Q: What does PET-OMat-S (machine-learned potential) give for MgPt5Al2 (space group I4/mmm)?
A: The enthalpy of formation is -0.88 eV atom⁻¹.

Q: What does WC give for ScAgCd2 (space group Fm-3m)?
A: The enthalpy of formation is -0.25 eV atom⁻¹.

Task: estimate the HSE06 result for Sc2NiAl3 (space group R-3m).
Answer: enthalpy of formation -0.60 eV atom⁻¹

Task: estimate the PBEsol result for NbVN (space group P4/nmm).
Answer: enthalpy of formation -0.99 eV atom⁻¹

Q: What does LDA give for Ge6PbTe8 (space group R-3) (remark: doubtful: it includes the strain energy of another functional's geometry)?
A: The enthalpy of formation is 0.02 eV atom⁻¹.

Task: estimate the r2SCAN result for GaAl4BAs6 (space group P3m1).
Answer: enthalpy of formation -0.40 eV atom⁻¹

Q: What does r2SCAN+rVV10 give for Hf8Pt (space group I4/mmm)?
A: The enthalpy of formation is -0.12 eV atom⁻¹.

Q: What does PET-OMat-S (machine-learned potential) give for Pd2PtAuZn (space group Cmcm)?
A: The enthalpy of formation is -0.26 eV atom⁻¹.

Q: What does MACE-MPA-0 (machine-learned potential) give for Co3Pd2Ni3 (space group P3m1)?
A: The enthalpy of formation is 0.08 eV atom⁻¹.

Task: estimate the SOGGA11 result for SrGeSb2O8 (space group C2/m).
Answer: enthalpy of formation -1.29 eV atom⁻¹

Task: estimate the optB86b-vdW result for Ag2MnF6 (space group C2/m) (remark: doubtful: it includes the strain energy of another functional's geometry).
Answer: enthalpy of formation -1.87 eV atom⁻¹

Task: estimate the MS0 result for PbSrSbBr (space group R3m) (remark: doubtful: it includes the strain energy of another functional's geometry).
Answer: enthalpy of formation -1.13 eV atom⁻¹